According to PBE+U, Cs2K2Fe3O6 [C2/m] has a lattice parameter a of 10.30 angstrom, a unit-cell parameter b of 6.448 angstrom, a cell length c of 8.234 angstrom and a conventional-cell β of 92.00 °.
According to GGA-PBE, CoNiB [Ima2] has a net magnetization of 0.20 μB per atom.
According to GGA-PBEsol, Pb2FeNbO6 [P4/mmm] (+0.75% biaxial strain in the (100) plane) has a cell volume per atom of 12.5 Å^3/atom.
According to GGA-PBE, TlYS2 [R-3m] (on the lattice of TlBiS2) has a calculated VBM–CBM gap of 1.60 eV.
At the GGA-PBE level, Sn3GeSi2 [P3m1] (+1% biaxial strain in the (10-10) plane, other dimensions held) shows an energy difference ΔE with respect to the unstrained lattice of 1.834 meV/atom and a mean in-plane stress (negative in compression) of 1.200 GPa.
At the GGA-PBEsol level, rocksalt hafnium(IV) carbide [Fm-3m] shows a bulk modulus B0 of 256 GPa. Experimentally, it has a bulk modulus of 241 GPa (298 K).
At the GGA-PBEsol level, C15 ZrV2 [Fd-3m] shows an average DOS within approximately ±0.2 eV of the Fermi level of 1.898 states/eV per atom.
At the PET-OMat-S+D3(BJ) (machine-learned potential) level, In3Ga2AlAs6 [P3m1] shows a frequency of the lowest Γ-point optical mode (negative values denote imaginary frequencies) of 27.73 cm^-1.
According to GGA-PBE, a nanosheet of SnMoSe4 (+2.4% uniaxial strain in its plane, at right angles to a shortest lattice vector) has a vacuum work function of 5.29 eV.
At the r2SCAN+rVV10 level, SrNi5 [P6/mmm] shows a net magnetization of 0.42 μB per atom.
According to GGA-PBEsol, GeSi13 [Cm] has a hole effective mass (harmonic mean over directions) of 0.209 mₑ.
According to GGA-PBEsol, GaSc5N6 [P-6m2] has a density of 4.076 g cm⁻³, an average nearest-neighbor distance of 2.111 angstrom, a lattice parameter a of 3.657 angstrom, a cell length c of 13.32 angstrom and a mean distance d_avg of the 4 nearest atoms from the Sc site of 2.134 angstrom.
At the GGA-PBE level, GeZrO4 [P-4m2] shows a formation energy from the elements of -2.27 eV per atom.
At the GGA-PBEsol level, a nanosheet of MnGaAlS4 (remark: not the ground state) shows a net magnetization of 0.64 μB per atom.
According to GGA-PBE, L10 CuNi (+3% uniaxial strain along [100]) (remark: doubtful) has an average DOS within approximately ±0.2 eV of the Fermi level of 1.271 states/eV per atom.
At the r2SCAN meta-GGA level, HfPb [Pm-3m] shows a cell volume per atom of 23.2 Å^3/atom.
According to optB88-vdW, hafnium(IV) selenide (HfSe2) [Pa-3] has a total energy relative to the octahedrally coordinated 1T polytype of 290.2 meV/atom.
At the PET-OMAD-S (machine-learned potential) level, Hf3Zr3C2N2 [Pm] (+0.8% biaxial strain in the (010) plane) shows a cell volume per atom of 14.6 Å^3/atom.
At the optB88-vdW level, PbO [P63/mmc] shows a formation energy from the elements of -1.15 eV per atom. In the lab, PbO (litharge, P4/nmm) shows a formation enthalpy of -219 kJ/mol (298 K).
At the PET-OMAD-S (machine-learned potential) level, LiZnP [F-43m] (+1% biaxial strain in the (001) plane) shows an energy difference ΔE with respect to the unstrained lattice of 1.316 meV/atom and a mean in-plane stress (negative in compression) of 1.377 GPa.
At the PBE+U level, Cd3CoMn8O16 [C222] shows a net magnetization of 0.11 μB per atom.
At the GGA-PBEsol level, CoNiSi2 [Pmn21] (remark: doubtful: it includes the strain energy of another functional's geometry) shows a formation energy from the elements of -0.59 eV per atom.
At the r2SCAN meta-GGA level, ZnIn2GeO6 [P-6m2] shows a calculated VBM–CBM gap of 0.00 eV.
According to GGA-PBEsol, Sc2CS [P3m1] has a Hill shear modulus of 19.54 GPa, an isotropic Young's modulus in the Voigt–Reuss–Hill (VRH) scheme of 54.36 GPa, an elastic constant C11 of 109.8 GPa, an elastic constant C12 of 66.33 GPa, an elastic constant C13 of 69.89 GPa and an elastic constant C44 of 17.24 GPa.